First-principles data

According to r2SCAN+rVV10, (BBrCl2)(BCl3) (space group Pm) has an electron effective mass of 2.60 m_0.

At the r2SCAN+rVV10 level, HgK2Se2 (space group C2/m) shows an average volume per atom of 35.8 Å^3/atom.

At the r2SCAN+U+rVV10 level, AgCu2PdCl6 (space group P-1) shows a mean net atomic charge of Ag from Bader analysis of 0.72 e, a mean net atomic charge of Cu from Bader analysis of 0.69 e, a mean net atomic charge of Pd from Bader analysis of 0.88 e and a mean net atomic charge of Cl from Bader analysis of -0.50 e.

At the r²SCAN level, Al4Au3AgBa2 (space group P-4m2) shows an E_f of -0.55 eV atom⁻¹.

At the r²SCAN level, SrTl2O4 (space group Pnma) shows an elastic stiffness constant C44 of 41.4 GPa, an elastic stiffness constant C55 of 46.3 GPa and an elastic stiffness constant C66 of 40.2 GPa.

At the r2SCAN+rVV10 level, lithium chloride monoammoniate (Li(NH3)Cl) (space group Cmc21) shows a m*_h,∥c of 1.6 m_0, a m_h* (∥ b) of 2.0 m_0 and a m*_h,a of 5.7 m_0.

At the r2SCAN+rVV10 level, Cr2Na3SbTe6 (space group C2/m) shows an E_f of -0.65 eV atom⁻¹.

At the r²SCAN level, rhodium diantimonide (RhSb2) (space group Pnnm) shows a resistivity–mean free path product along the worst axis of 57.0 ×10⁻¹⁶ Ω m².

According to r2SCAN+rVV10, BaCsP3 (space group C2/m) has a modulus of the barium nuclear quadrupole coupling e²Qq/h of 42.4 MHz and a Ba NQR frequency ν_NQR (highest line) of 21.3 MHz.

At the r²SCAN level, RuZrMgSc (space group P4mm) shows a mean net atomic charge of Sc from Bader analysis of 1.35 e, a mean net atomic charge of Mg from Bader analysis of 0.83 e, a mean net atomic charge of Zr from Bader analysis of 0.15 e and a mean net atomic charge of Ru from Bader analysis of -2.33 e.

At the r²SCAN level, AlCe2Ge6 (space group C2/m) shows a density of states at the Fermi energy of 0.38 per eV per atom.

At the r2SCAN+rVV10 level, C5H6N4O3 (space group P21/c) shows an effective electron mass at 2° to the a direction of 1.9 m_0, a m_e* along b of 10 m_0 and an electron m* at 2° relative to the a–b plane normal of 34 m_0.

According to r²SCAN, Th2AuSi3 (space group P-6m2) has a ⟨V_Bader⟩(Th) of 22.5 Å^3, a ⟨V_Bader⟩(Au) of 25.3 Å^3 and a ⟨V_Bader⟩(Si) of 19.2 Å^3.

According to r²SCAN, GaFeGe (space group Fddd) has a density of states at the Fermi energy of 0.47 per eV per atom.

At the r²SCAN level, Ti8C4O3N (space group R-3m) shows a density of states at the Fermi energy of 0.37 per eV per atom.

According to HSE, C6H3ONCl4 (space group P-1) has a calculated band gap E_g of 3.15 eV.

At the r2SCAN+rVV10 level, In2CsCl3 (space group Pmc21) shows an E_f of -1.42 eV atom⁻¹.

According to r2SCAN+rVV10 shifted to the HSE06 gap, C14H16B2FeO4 (space group C2/m) has a long-wavelength refractive index of 1.72, an ε_inf of 2.94, a n(589 nm) of 1.74, a long-wavelength Δn of 0.086, an optical anisotropy Δn (589 nm) of 0.103 and an Abbe number of 42.

According to r²SCAN, GaIn2Mg9 (space group P4/mmm) has a B_0 of 46 GPa.

At the r²SCAN level, EuLaLiS3 (space group C2/m) shows a Drude plasma energy ħΩ_p of 0.60 eV, a Fermi-surface rms average of v_F of 1.17 ×10⁵ m/s, a figure of merit ρ_0λ of 304 ×10⁻¹⁶ Ω m², a minimum plasma frequency of 0.47 eV, a largest principal plasma frequency of 0.75 eV and a resistivity × MFP along the best axis of 193 ×10⁻¹⁶ Ω m².

At the r2SCAN+rVV10 level, HgCs2Br (space group Cmcm) shows a 5p-projected electron count per Cs site in the occupied bands of 6.0, a DOS-weighted average of E − E_F over occupied Cs 5p states of -10.75 eV, a 5d-projected electron count per Hg site in the occupied bands of 10, a DOS-weighted average of E − E_F over occupied Hg 5d states of -7.79 eV, a 4p-projected electron count per Br site in the occupied bands of 5.8 and a DOS-weighted average of E − E_F over occupied Br 4p states of -4.74 eV.

According to HSE, Ag2CePbBr8 (space group P-1) has a calculated E_g (direct) of 1.39 eV, a calculated band gap with SOC of 1.22 eV and a calculated direct band gap with SOC of 1.22 eV.

According to r2SCAN shifted to the HSE06 gap+SOC, K4AtBr3 (space group Cmmm) has a long-wavelength refractive index of 1.68, an ε_inf of 2.82, a n(589 nm) of 1.72, a long-wavelength Δn of 0.003, an optical anisotropy Δn (589 nm) of 0.004 and an Abbe number of 26.

At the r2SCAN shifted to the HSE06 gap level, Li2KRbS2 (space group P4mm) shows a RI at 589 nm (polarization ⊥ c) of 1.95 and a c-axis refractive index at 589 nm of 1.97.